First-principles data

PBEsol on HSE06 geometries predicts that Pt replacing Ti (PtTi) in rutile titania (charge +2, spin 1, about C1 symmetry, nucleus: Ti with 6 O at 1.81 to 2.14 Å, 2.14 Å from the atom with the most spin, mean of 2 alike) (remark: not checked against measurements) has a ⁴⁷Ti quadrupolar coupling constant of -21.5 MHz.

HSE gives Pt replacing Ti (PtTi) in antiferrodistortive STO (charge +1, spin 1/2, about C1 symmetry, nucleus: Ti with 6 O at 1.84 to 2.07 Å, 3.98 Å from the atom with the most spin) (remark: not checked against measurements; some of the distortion may be the host's own) a ⁴⁷Ti quadrupolar coupling constant of 8.02 MHz and a η of 0.13.